Calculated properties

## a-Si:H (10% H, H12Si108 cell), one CH4 molecule, at one cell's bottleneck, in a ring of 16 Si atoms, centred 1.46 Å from the nearest atom of the undisturbed glass, closest contact H to H 1.82 Å
r2SCAN+rVV10 results
remark: a learned potential made the glass
jump length across the barrier: 5.7 Å
Δr_max of the glass atoms (initial to final state of the jump): 0.4 Å
activation energy for that single hop out of the shallower well (coarser computational settings): 1.66 eV
saddle-point energy of that single hop relative to its lower-energy endpoint (lower-precision settings): 1.93 eV

## surface reaction cyclo[CH2CH2CH2CH2CH2CH](ads) → cyclo[CH2CH2CH2CH2CHCH](ads) + H(ads) on Rh(111)
RPBE//rev-vdW-DF2 results
remark: not checked against measurements
reaction energy with each species adsorbed separately: -0.21 eV

## GaN with dual cation substitution by Li (2.08%) and Zr (4.17%) in the layered-hexagonal (h-BN-type) phase, layers held planar, stress-free, one quasi-random Ga45Zr2LiN48 cell
DFT-r2SCAN results
remark: not checked against measurements
E − Ewz: 417.4 meV per formula unit

## amorphous multicomponent oxide with In, Ga and Zn cations in a mole ratio of 4:1:1, In atom (bonded to 6 O; to 5 O without the defect; 3.63 Å from the defect) at interstitial H (charge -1; as H on metal; nearest metals In at 1.8 Å, In at 2.5 Å, In at 2.9 Å, Zn at 3.3 Å and Zn at 3.5 Å)
LAK on r2SCAN geometries results
remark: such values missed their lab check, which had only other elements; a learned potential made the glass; usually not the lowest form at this charge; includes a lasting rearrangement of the glass
¹¹⁵In nuclear quadrupole coupling constant (C_Q): -189 MHz

## wz-AlN:Li,P with 8.33% Li and 8.33% P as percentages of all cation sites, stress-free, one quasi-random Al40Li4P4N48 cell, single domain
DFT-r2SCAN results
remark: the same calculation in r2SCAN+rVV10 missed its lab check
piezoelectric strain constant d33: 5.5 pm/V
piezoelectric strain constant d31: -2.2 pm/V
piezoelectric strain constant d15: -2.3 pm/V
effective piezoelectric coefficient d33,f of a clamped film along c: 4.01 pm/V

## Cu diffusion along the (21-31) twin boundary in hcp Ru
DFT-r2SCAN results
remark: this method missed its lab check
diffusion barrier of the Cu_RuV_Ru pair along [-12-1-3]: 1.72 eV
migration barrier of the pair of substitutional Cu and a vacancy on Ru sites (in the plane, perpendicular to [-12-1-3]): 1.72 eV
energy barrier for Cu interstitial or interstitialcy migration along [-12-1-3]: 1.24 eV
migration barrier of the Cu interstitial or interstitialcy (in the plane, perpendicular to [-12-1-3]): 1.85 eV

## OH on p(2×2)-O/Ir(111), 0.25 ML O in fcc hollows, coverage 0.98 per nm², intact
r2SCAN+rVV10 results
shortest bond from adsorbate O to surface Ir: 1.95 Å
largest Δr(O–H) upon adsorption: -0.005 Å

## AsGaIn≡As• centre near the interface of Al2O3 on As-terminated In0.5Ga0.5As(001), 1.4 Å into the In0.5Ga0.5As from interface 2, the lower As-terminated (001) face of In0.5Ga0.5As against Al2O3, total charge 0, reaction: among the atoms of As• + HCl, a step that breaks As-H and forms As-H
DFT-HSE06 results
remark: one path at one site in one model; the dangling bond's spin starts on another atom; not checked against measurements
initial-state energy relative to the isolated neutral dangling bond and gas-phase HCl: -0.71 eV
EFS relative to neutral DB + HCl(g): -0.77 eV
E(separated products) − E(separated reactants): 1.98 eV

## O interstitial in amorphous In-Ga-Zn-O (In:Ga:Zn = 1:3:2), at a site where it rests at charge 0 as a peroxide ion, with O bonded to Ga at 1.87 Å, Zn at 2.13 Å, In at 2.46 Å, and O bonded to In at 2.18 Å, In at 2.26 Å, Fermi level at the conduction band minimum, against ½O2
DD-PBE0 results
remark: a learned potential made the glass; not checked against measurements, and a related check on crystals missed; a single hole may be bound too weakly; one site in one model
formation energy in charge state -1: -0.57 eV

## amorphous multicomponent oxide with In, Ga and Zn cations in a mole ratio of 1:2:1, Zn atom (bonded to 4 O; 2.92 Å from the defect) at an O vacancy (charge +2; the missing O was bonded to 1 Ga and 3 Zn; nearest metals Zn at 2.2 Å, Zn at 2.4 Å, Ga at 2.7 Å, Zn at 2.9 Å and In at 3.5 Å)
HSE06 on r2SCAN geometries results
remark: such values missed their lab check; a learned potential made the glass; the sign means little, as η is near 1
⁶⁷Zn NQCC (C_Q): 33.1 MHz

## (21-34) twin boundary in hcp Zr
DFT-PBEsol results
remark: the same calculation in r2SCAN missed its lab check; may depend on the cell's size; the boundary is a wide layer
grain boundary formation energy: 0.594 J m⁻²

## single Ir adatom on clean TiC(100)
RPBE results
remark: the same calculation in r2SCAN+rVV10 missed its lab check on barriers
hopping barrier along the easiest diffusion direction: 0.312 eV